DFT results

crystal & case & functional & remark & result \\
\hline
amorphous In-Ga oxide (In:Ga = 2:1) & In atom (bonded to 6 O at 2.14 to 2.32 Å), defect-free, quenched sample 5 & LAK on r2SCAN geometries & such values missed their lab check, which had only other elements; a learned potential made the glass; the sign means little, as η is near 1 & quadrupole coupling C_Q of ¹¹⁵In 84 MHz \\
hydroxylated MgO(111) surface with 13.1 bridging OH groups per nm² & Cl atom (bonded to B; accepting 2 H bonds from O; one of 3 alike) of intact adsorbed BCl3, coverage = 1.09/nm2 & r2SCAN ΔSCF on r2SCAN+rVV10 geometries & not checked against measurements; a bond of the surface opens & core-level Cl 2p3/2 binding-energy shift (relative to Cl bonded to B in gaseous BCl3) -5.18 eV; initial-state part of the Cl 2p3/2 shift (relative to Cl bonded to B in gaseous BCl3) -3.93 eV; final-state (screening) part of the Cl 2p3/2 shift (relative to Cl bonded to B in gaseous BCl3) -1.25 eV \\